Calculated properties

We ran DFT-PBEsol on a neutral O vacancy (site 3 of 3) in Zn2V3MnO8 in C2/m (28-atom cell, from the pure elements) and found that its formation enthalpy is 4.01 eV. When a neutral selenium-on-tellurium antisite defect (next to 2 Mo and 1 W) in a sheet of WMo₂Se₃Te₃ (supercell size: 27 atoms, reference: pure elements) is calculated with hybrid DFT (HSE06), the formation enthalpy is -0.71 eV. When a neutral scandium-on-cobalt antisite defect in Sc₂CoSnO₆ in R3 (supercell size: 40 atoms, reference: pure elements) is calculated with r²SCAN+rVV10, the formation enthalpy is -5.17 eV. We ran r²SCAN+rVV10 on a neutral hafnium vacancy (site 2 of 3) in Hf₃ZrS₆Se₂ in P3m1 (supercell size: 48 atoms, reference: pure elements) (remark: doubtful: it includes the strain energy of another functional's geometry) and found that its formation enthalpy is 7.95 eV. We ran DFT-PBEsol on a neutral Si vacancy in Rb2SiAs2 in Ibam (30-atom cell, from the pure elements) and found that its formation enthalpy is 2.83 eV. When a neutral S vacancy in AgIn3As2S2 in P-4m2 (32-atom cell, from the pure elements) is calculated with DFT (r2SCAN), the formation enthalpy is 2.38 eV. We ran DFT-PBEsol on neutral interstitial hydrogen in Ta₆WC₇ in P-1 (supercell size: 42 atoms, reference: pure elements) (remark: doubtful: it relaxed to a cell whose proportions differ from the given one's by over 8%) and found that its formation enthalpy is 1.87 eV. When neutral interstitial fluorine in BiGaSe₃ in P-1 (supercell size: 30 atoms, reference: pure elements) is calculated with hybrid DFT (HSE06) (remark: doubtful: it includes the strain energy of another functional's geometry), the formation enthalpy is -1.92 eV. We ran DFT-PBEsol on a neutral N interstitial in Fe2CoGa in P4/mmm (32-atom cell, from the pure elements) and found that its formation enthalpy is -0.88 eV. We ran vdW-DF2 on a neutral potassium vacancy in K₂LiAlH₆ in Fm-3m (supercell size: 40 atoms, reference: pure elements) and found that its formation enthalpy is 3.47 eV. We ran vdW-DF3-opt2 on a neutral native silicon interstitial in Ba₅GaSi₂ in I4/mcm (supercell size: 32 atoms, reference: pure elements) (remark: doubtful: it includes the strain energy of another functional's geometry) and found that its formation enthalpy is 0.08 eV. We ran OFR2 on a neutral arsenic vacancy (next to 4 Ga) in In₃Ga₂As₂Sb₃ in Imm2 (supercell size: 30 atoms, reference: pure elements) (remark: doubtful: it includes the strain energy of another functional's geometry) and found that its formation enthalpy is 2.63 eV. We ran GAM on a neutral yttrium vacancy (next to 5 Au and 2 Pt) in Y₄PtAu₃ in Pmm2 (supercell size: 32 atoms, reference: pure elements) (remark: doubtful: it includes the strain energy of another functional's geometry) and found that its formation enthalpy is 2.12 eV. When a neutral indium-on-iridium antisite defect (4-fold site) in SrIr₂In₂ in P4/nmm (supercell size: 30 atoms, reference: pure elements) is calculated with SevenNet-0 (machine-learned potential), the formation enthalpy is -0.68 eV. We ran SCAN on a neutral native chlorine interstitial in NaMoCl₆ in R-3 (supercell size: 32 atoms, reference: pure elements) (remark: doubtful: it includes the strain energy of another functional's geometry) and found that its formation enthalpy is 0.67 eV. We ran hybrid DFT (HSE06) on a neutral boron vacancy in BaBiBO₄ in P-1 (supercell size: 28 atoms, reference: pure elements) and found that its formation enthalpy is 9.78 eV.